Computed values

CaNbO3 in R3c by MACE-MPA-0 (machine-learned potential) -> VRH shear modulus G 65.85 GPa, Hill-averaged Young's modulus 175.5 GPa, elastic stiffness constant C11 281.9 GPa, elastic stiffness constant C12 146.6 GPa, elastic stiffness constant C13 135.6 GPa, elastic stiffness constant C33 200.7 GPa
TiZrSeTe3 in P3m1, no. 156 by rVV10 -> VRH shear modulus G 13.43 GPa, Hill-averaged Young's modulus 35.61 GPa, elastic stiffness constant C11 82.87 GPa, elastic stiffness constant C12 30.72 GPa, elastic stiffness constant C13 15.92 GPa, elastic stiffness constant C33 40.24 GPa
Ti2TaRe3 in P3m1, no. 156 by MACE-MPA-0 (machine-learned potential) -> VRH shear modulus G 90.03 GPa, Hill-averaged Young's modulus 242.8 GPa, elastic stiffness constant C11 403.6 GPa, elastic stiffness constant C12 220.7 GPa, elastic stiffness constant C13 205.9 GPa, elastic stiffness constant C33 345.4 GPa
Hg3Zn3S4Te2 in Cm, no. 8 by PET-OMat-S (machine-learned potential) -> VRH shear modulus G 18.85 GPa, Hill-averaged Young's modulus 50.04 GPa, highest Γ-point phonon frequency of the simulation cell 284.3 cm^-1, polycrystalline Poisson's ratio ν (Hill average) 0.327, polycrystalline longitudinal sound velocity 3.453 km s⁻¹, speed of sound (shear waves, polycrystal) 1.750 km s⁻¹
OsSb4 in C222_1, no. 20 by PET-OMat-S (machine-learned potential) -> VRH shear modulus G 39.44 GPa, Hill-averaged Young's modulus 102.4 GPa, polycrystalline Poisson's ratio ν (Hill average) 0.298, polycrystalline longitudinal sound velocity 3.999 km s⁻¹, speed of sound (shear waves, polycrystal) 2.146 km s⁻¹, Debye temperature from elastic constants 240.0 K
ZnHfO3 in R3c, no. 161 by SevenNet-l3i5 (machine-learned potential) -> VRH shear modulus G 72.43 GPa, Hill-averaged Young's modulus 186.6 GPa, elastic stiffness constant C11 267.4 GPa, elastic stiffness constant C12 111.5 GPa, elastic stiffness constant C13 92.79 GPa, elastic stiffness constant C33 205.2 GPa
CaIrP in P-6m2, no. 187 by PET-OMat-S (machine-learned potential) -> VRH shear modulus G 43.39 GPa, Hill-averaged Young's modulus 114.2 GPa, elastic stiffness constant C11 220.2 GPa, elastic stiffness constant C12 126.6 GPa, elastic stiffness constant C13 48.21 GPa, elastic stiffness constant C33 120.7 GPa
Ag2Ni5 in I4/mmm, no. 139 by r²SCAN (remark: doubtful) -> VRH shear modulus G 57.86 GPa, Hill-averaged Young's modulus 155.3 GPa, elastic stiffness constant C11 265.7 GPa, elastic stiffness constant C12 93.45 GPa, elastic stiffness constant C13 143.9 GPa, elastic stiffness constant C33 188.8 GPa
CsRb4Cl5 in Immm by PET-OMAD-S (machine-learned potential) -> VRH shear modulus G 7.89 GPa, Hill-averaged Young's modulus 20.24 GPa, highest Γ-point phonon frequency of the simulation cell 149.4 cm^-1, polycrystalline Poisson's ratio ν (Hill average) 0.283, polycrystalline longitudinal sound velocity 2.952 km s⁻¹, speed of sound (shear waves, polycrystal) 1.625 km s⁻¹
In3GaPSb3 in Amm2 by MACE-MPA-0 (machine-learned potential) -> VRH shear modulus G 19.06 GPa, Hill-averaged Young's modulus 50.00 GPa, polycrystalline Poisson's ratio ν (Hill average) 0.312, hardness (Vickers, empirical estimate) 2.878 GPa, polycrystalline longitudinal sound velocity 3.656 km s⁻¹, speed of sound (shear waves, polycrystal) 1.912 km s⁻¹
SrB2ZrS3O3 in P1, no. 1 by PBEsol -> VRH shear modulus G 28.89 GPa, Hill-averaged Young's modulus 75.08 GPa, polycrystalline Poisson's ratio ν (Hill average) 0.299, polycrystalline longitudinal sound velocity 5.351 km s⁻¹, speed of sound (shear waves, polycrystal) 2.863 km s⁻¹
EuZn2GaSi in I4mm by PET-OMat-S (machine-learned potential) -> VRH shear modulus G 45.55 GPa, Hill-averaged Young's modulus 110.5 GPa, elastic stiffness constant C11 121.0 GPa, elastic stiffness constant C12 22.61 GPa, elastic stiffness constant C13 41.74 GPa, elastic stiffness constant C33 124.5 GPa
Cs2PbCl2Br2 in I4/mmm by SevenNet-0 (machine-learned potential) -> VRH shear modulus G 3.36 GPa, Hill-averaged Young's modulus 9.33 GPa, elastic stiffness constant C11 30.36 GPa, elastic stiffness constant C12 6.78 GPa, elastic stiffness constant C13 7.55 GPa, elastic stiffness constant C33 21.13 GPa
MgGa2Te4 in R-3m, no. 166 by rVV10 -> VRH shear modulus G 13.78 GPa, Hill-averaged Young's modulus 35.71 GPa, elastic stiffness constant C11 55.98 GPa, elastic stiffness constant C12 26.32 GPa, elastic stiffness constant C13 12.89 GPa, elastic stiffness constant C33 49.27 GPa
Na3As in Pm-3m, no. 221 by PET-OMAD-S (machine-learned potential) -> VRH shear modulus G 5.17 GPa, Hill-averaged Young's modulus 13.45 GPa, elastic stiffness constant C11 33.79 GPa, elastic stiffness constant C12 0.04 GPa, elastic stiffness constant C44 1.66 GPa, polycrystalline Poisson's ratio ν (Hill average) 0.301
BaRaTe6 in P-4, no. 81 by r²SCAN -> VRH shear modulus G 16.70 GPa, Hill-averaged Young's modulus 41.12 GPa, highest Γ-point phonon frequency of the simulation cell 168.6 cm^-1, ΔE_mix vs. P-421m RaTe3 and P-421m BaTe3 0.342 meV atom⁻¹, polycrystalline Poisson's ratio ν (Hill average) 0.231, polycrystalline longitudinal sound velocity 2.751 km s⁻¹